Within detailed balance with unit sticking on RPBE//rev-vdW-DF2, adsorbed BH2N(CH3)2 on Mo(110) (remark: the same calculation in rev-vdW-DF2 missed its lab check on binding energies) is found to have a log10 of the desorption rate constant in s⁻¹ (200 °C) of 3.9, a log10 of the desorption rate constant in s⁻¹ (300 °C) of 6.4 and a log10 of the desorption rate constant in s⁻¹ (400 °C) of 8.1.